Q: What does r2SCAN+rVV10 give for a (001) slab of LiBaTeF [No. 129] (remark: a learned potential puts a cut that couldn't be used 0.08 J/m² lower)?
A: The ionisation potential from a semi-local functional is 3.51 eV and the electron affinity E_ea calculated with a semilocal XC functional is 0.47 eV.

Q: What does r2SCAN+rVV10 give for a (201) slab of RaBa(O2)2 [No. 11]?
A: The ionisation potential from a semi-local functional is 3.89 eV and the electron affinity E_ea calculated with a semilocal XC functional is -0.13 eV.

Task: estimate the DFT-r2SCAN result for the (100) surface of NdTaO4 [P21/c] (remark: about 1.2 eV more on a face of like energy; 4f levels left out).
Answer: ionisation potential from a semi-local functional 5.97 eV and electron affinity E_ea calculated with a semilocal XC functional 1.84 eV

Q: What does DFT-r2SCAN give for a (010) slab of Ca2MgTaO5F [No. 7] (against: SiC) (remark: a learned potential puts a cut that couldn't be used 0.12 J/m² lower)?
A: The ionisation potential from a semi-local functional is 7.30 eV and the electron affinity E_ea calculated with a semilocal XC functional is 2.17 eV.

Task: estimate the r2SCAN+rVV10 result for the (21-34) surface of Sc3AlO6 [R-3] (atoms: as cut).
Answer: ionisation potential from a semi-local functional 5.54 eV and electron affinity E_ea calculated with a semilocal XC functional 0.56 eV